We ran optB88-vdW//r²SCAN+rVV10 on the reaction [C2H3O2]* + MoCl5 → Cl* + [C2H3O2]MoCl4* at a full inhibitor layer of acetic acid (bound by AcOH + OH* → C2H3O2* + H2O; 4.5 per nm²), less one molecule per cell, on hydroxylated m-ZrO₂(-111) with 4.5 bridging OH/nm² (A = 1.33 nm² per cell) (remark: not checked against measurements; from a constrained structure, not a true saddle; the true top may be higher) and found that its apparent barrier (transition state vs. separated reactants) is -1.08 eV. When the Si impurity in the coherent twin boundary (Σ3 [1-10](111) symmetric tilt) of FCC Cu (Cu-site substitution, solute areal density 6.02 nm⁻²) is calculated with PBEsol + Landauer transport (remark: the same calculation in r2SCAN missed its lab check on pure metals' clean boundaries; the solute hardly binds there; the solute's site lies off the boundary plane; may not be converged), the change in specific resistance relative to the clean grain boundary is 0.176 fΩ m², the area-specific resistance is 0.203 fΩ m², the average probability of electron reflection is 18.5 % and the Landauer conductance divided by cross-sectional area is 0.9092 ×10¹⁵ S/m². When a surface Hf atom (bonded to 6 O, and to N of the adsorbate; 3.2 Å below the adsorbate-free surface's top heavy atom) beside intact adsorbed BuNH2 on a-HfO₂ functionalized with OH at 6.7 groups/nm² (coverage 0.84 × 10¹⁴ cm⁻²) is calculated with r²SCAN on r²SCAN+rVV10 geometries (remark: one small patch, and a learned potential made the glass), the Bader atomic charge q(Hf) in the electronic ground state is 2.62 e and the Hf Bader charge (core-hole state, incl. hole charge) is 2.76 e. When a C atom (bonded to 3 F and C; C-F 1.34 to 1.36 Å, C-C 1.51 Å) of intact adsorbed hexafluoroacetylacetone (enol) on uncovered (110) face of molybdenum (coverage 0.89 × 10¹⁴ cm⁻²) is calculated with r²SCAN ΔSCF on r²SCAN+rVV10 geometries (remark: not checked against measurements), the core-level C 1s binding-energy shift (relative to C bonded to 3 F and C in gaseous Hhfac, 1.32, 1.34, 1.35 and 1.54 Å from its heavy neighbours, after adding the adsorbate-free surface's work function) is -2.55 eV, the initial-state part of the C 1s shift (relative to C bonded to 3 F and C in gaseous Hhfac, 1.32, 1.34, 1.35 and 1.54 Å from its heavy neighbours, after adding the adsorbate-free surface's work function) is -0.28 eV and the final-state (screening) part of the C 1s shift (relative to C bonded to 3 F and C in gaseous Hhfac, 1.32, 1.34, 1.35 and 1.54 Å from its heavy neighbours, after adding the adsorbate-free surface's work function) is -2.27 eV. When an N atom (in NH; bonded to H, and to 3 Ru of the surface) of the adsorbed product of the step NH2* → NH* + H* (earlier: NH2 is adsorbed alone) on uncovered (0001) face of ruthenium (coverage 0.99 × 10¹⁴ cm⁻²) is calculated with RPBE ΔSCF on r²SCAN+rVV10 geometries (remark: not checked against measurements; the product may have lower forms), the XPS chemical shift of N 1s vs. N bonded to 3 H in NH₃(g) (adsorbate-free surface work function added) is -2.95 eV. We ran LAK + Boltzmann transport with a constant relaxation time on YAuSn (space group P6₃mc) (r2SCAN-relaxed structure) (remark: the same calculation in r2SCAN missed its lab check on Hall coefficients for a constant mean free path; the mean Hall coefficient's sign depends on the scattering that is assumed) and found that its normal Hall coefficient at 295 K (low field along a, negative for n-type conduction) is 149 ×10⁻¹⁰ m³/C, its initial slope dρ_H/dB of the ordinary Hall resistivity at 295 K for B ∥ c (negative if electron-like) is 225 ×10⁻¹⁰ m³/C and its low-field ordinary Hall constant at 295 K, averaged over field directions (positive if hole-like) is 174 ×10⁻¹⁰ m³/C. When gaseous InMe(PH3)⁺ (doublet, cation of: methyl(phosphine)indium) is calculated with ωB97X-D3(BJ), the zero-point energy is 1.675 eV. We ran DFT-r2SCAN on an O dangling bond on a single Si near the SiO₂/Si(001) interface (model 3) (5.4 Å from interface 1 on the amorphous SiO₂ side) (remark: one site in one model; shallow levels aren't counted) and found that its charge state of lowest formation energy over the whole Si band gap is -1 e. When interstitial Zn in low-density vitreous SiO₂ (in the 0 charge state, mean over the most stable site of each cell) is calculated with PBEsol on r²SCAN geometries (remark: not checked against measurements; the glass is a bond-switching model), the solution energy with respect to elemental bulk Zn is 1.51 eV and the solution energy relative to a free Zn atom is -0.07 eV. We ran ωB97X-D3(BJ) on gaseous GeI4 (name: germanium tetraiodide) and found that its zero-point energy is 0.088 eV, its lowest harmonic wavenumber ν̃_min is 54 1/cm and its highest vibrational frequency in the harmonic approximation is 300 1/cm. When the etch step (*Ge)2(*SiH)GeH + HF(g) → (*Ge)2GeHF + *SiH2 (HF breaking the Ge-Si dimer bond) on Si0.5Ge0.5(100)-(2×1), with one H on each dimer atom (1.22 nm² cell) is calculated with RPBE//r²SCAN+rVV10 (remark: not checked against measurements; one random arrangement of the alloy), the pre-reaction adsorption energy, negative for a bound state is 0.04 eV and the E(product) − E(separated reactants) is -0.12 eV. When Pt on Se's site in free-standing monolayer 2H-MoSe2 is calculated with rev-vdW-DF2 (remark: such values missed their lab check), the acceptor ionization energy (0/-1) is 1.59 eV, the (0/-1) defect level below the bottom of the conduction band is -0.10 eV and the CTL (0/-1) w.r.t. vacuum is -3.94 eV.